SrMgPt2Zn (space group I-4m2), La substituting for Sr, 1 in 5
functional: MS-B86bl
remark: doubtful: it includes the strain energy of another functional's geometry
energy of substitution: -0.87 eV

NbTe₂ (space group P6̄m2, hexagonal), two-dimensional structure, 2 ML
functional: r2SCAN+D3(BJ)
mean distance to the closest neighbouring atom: 2.797 angstrom
thickness t measured between outermost atomic centres: 10.46 angstrom
mean interlayer distance: 6.804 angstrom

Li₃PrSb₂ (space group P3̄m1, trigonal)
functional: SevenNet-l3i5 (machine-learned potential)
formation energy per atom: -0.85 eV/atom

NaBC (space group P6₃/mmc, hexagonal), (112̄0) face, film thickness 5.6 Å
functional: HLE17
E_vac − E_CBM: 2.00 eV

Fe₃Co₂Ni₇ (space group Amm2, orthorhombic), Cᵢ[0], pure-element reservoirs, 24-atom supercell
functional: PBEsol
ΔEf: 0.72 eV

ZrTiSb₂ (space group P2₁, monoclinic), (001) face, film thickness 11.0 Å
functional: r²SCAN
work function: 3.94 eV

LuCu₂Si₂ (space group I4/mmm, tetragonal)
functional: HSEsol+SOC
DOS near EF (about ±0.2 eV): 0.163 states/eV per atom

MnPtF₆ (space group R3̄, rhombohedral), (101̄0) face, film thickness 6.0 Å
functional: r²SCAN
remark: not the ground state
E_vac − E_CBM: 7.99 eV

Ta₅Nb₂Ni₆ (space group R3̄m, rhombohedral), (101̄1) face, film thickness 4.2 Å
functional: r²SCAN
surface energy: 2.85 J m-2

Sn₂Ge₃SeTe₄ (space group R3m, rhombohedral), (112̄0) face, film thickness 4.3 Å
functional: rev-vdW-DF2
remark: doubtful: it includes the strain energy of another functional's geometry
surface energy: 0.36 J m-2

Cs₂CdNiF₆ (space group Fm3̄m, cubic), V_F[0], pure-element reservoirs, 30-atom supercell
functional: r2SCAN+rVV10
remark: not the ground state
ΔEf: 5.44 eV

Ni₃Cu₅In₄ (space group P3̄m1, trigonal)
functional: PET-OMat-S (machine-learned potential)
formation energy per atom: 0.00 eV/atom